## BN in No. 187
optB86b-vdW results
ρ: 2.32 g cm⁻³
measured: BN (cubic (c-BN), F-43m): density 3.49 g/cm³

## Mo2CH in No. 141
r²SCAN results
ρ: 8.84 g cm⁻³
formation energy with respect to competing phases: 79 meV/atom
cohesive energy Ec: 5.38 eV atom⁻¹
density of states at the Fermi level: 0.42 per eV per atom

## LaRuBr in No. 164
r2SCAN+rVV10 results
ρ: 6.22 g cm⁻³
formation energy with respect to competing phases: 81 meV/atom
cohesive energy Ec: 5.23 eV atom⁻¹
density of states at the Fermi level: 0.63 per eV per atom

## SO4Cl2 in No. 5
vdW-DF3-opt2 results
ρ: 2.12 g cm⁻³
formation energy with respect to competing phases: 95 meV/atom

## K2TaNbO6 in R3m
r2SCAN+rVV10 results
ρ: 5.85 g cm⁻³
formation energy with respect to competing phases: 3 meV/atom
cohesive energy Ec: 6.31 eV atom⁻¹

## Ho2TcIn in Fm-3m
r²SCAN results
ρ: 10.00 g cm⁻³
formation energy with respect to competing phases: 178 meV/atom
density of states at the Fermi level: 0.45 per eV per atom

## InTiO3 in P-31m
r²SCAN results
ρ: 4.49 g cm⁻³
formation energy with respect to competing phases: 19 meV/atom
cohesive energy Ec: 5.72 eV atom⁻¹

## YBiOS2 in No. 129
r2SCAN+rVV10 results
ρ: 5.91 g cm⁻³
formation energy with respect to competing phases: 56 meV/atom
cohesive energy Ec: 5.13 eV atom⁻¹

## CsBeCl3 in No. 221
r2SCAN+rVV10 results
ρ: 3.76 g cm⁻³
cohesive energy Ec: 3.41 eV atom⁻¹

## Zr2HI6 in No. 38
optB86b-vdW results
ρ: 5.09 g cm⁻³
formation energy with respect to competing phases: 35 meV/atom
density of states at the Fermi level: 0.15 per eV per atom

## Mg2CdIn in No. 225
r²SCAN results
ρ: 5.26 g cm⁻³
formation energy with respect to competing phases: 30 meV/atom
cohesive energy Ec: 1.82 eV atom⁻¹
density of states at the Fermi level: 0.36 per eV per atom

## PtTl in P63/mmc
r²SCAN results
ρ: 15.25 g cm⁻³
formation energy with respect to competing phases: -43 meV/atom
cohesive energy Ec: 4.07 eV atom⁻¹
density of states at the Fermi level: 0.30 per eV per atom

## tetragonal PtO
GGA-PBE results
ρ: 13.23 g cm⁻³
formation energy with respect to competing phases: 155 meV/atom
cohesive energy Ec: 4.57 eV atom⁻¹
density of states at the Fermi level: 0.25 per eV per atom
measured: density 14.1 g/cm³

## TiSi2 in No. 139
rev-vdW-DF2 results
ρ: 4.04 g cm⁻³
density of states at the Fermi level: 0.887 per eV per atom
measured: TiSi2 (Fddd): density 4 g/cm³ (300 K)

## GaAl2Ge3 in P2/m
r²SCAN results
ρ: 5.36 g cm⁻³
formation energy with respect to competing phases: 318 meV/atom
cohesive energy Ec: 3.29 eV atom⁻¹
density of states at the Fermi level: 0.40 per eV per atom

## YTeI in No. 59
r2SCAN+rVV10 results
ρ: 5.00 g cm⁻³
formation energy with respect to competing phases: 4 meV/atom
cohesive energy Ec: 4.42 eV atom⁻¹

## Y2MgRuCl in No. 129
r2SCAN+rVV10 results
ρ: 4.93 g cm⁻³
cohesive energy Ec: 4.56 eV atom⁻¹
density of states at the Fermi level: 0.459 per eV per atom

## MgBeGeSe4 in No. 82
r2SCAN+rVV10 results
ρ: 4.29 g cm⁻³
formation energy with respect to competing phases: 47 meV/atom
cohesive energy Ec: 3.72 eV atom⁻¹

## Ag2InGaS4 in No. 82
r²SCAN results
ρ: 4.76 g cm⁻³
formation energy with respect to competing phases: 0 meV/atom
cohesive energy Ec: 3.45 eV atom⁻¹

## K2PdAs2 in No. 63
r2SCAN+rVV10 results
ρ: 4.05 g cm⁻³
formation energy with respect to competing phases: -80 meV/atom
cohesive energy Ec: 3.09 eV atom⁻¹

## HoCuSnCl6 in No. 143
r²SCAN results
ρ: 3.53 g cm⁻³
formation energy with respect to competing phases: 39 meV/atom

## Pb3Nb6Si4O26 in No. 157
r²SCAN results
ρ: 5.25 g cm⁻³
formation energy with respect to competing phases: 12 meV/atom
cohesive energy Ec: 6.30 eV atom⁻¹

## W2MoS6 in No. 8
r2SCAN+D4 results
ρ: 6.65 g cm⁻³
formation energy with respect to competing phases: -2 meV/atom

## Ba3Hf2SbO9 in No. 156
r²SCAN results
ρ: 7.71 g cm⁻³
formation energy with respect to competing phases: 35 meV/atom
cohesive energy Ec: 6.29 eV atom⁻¹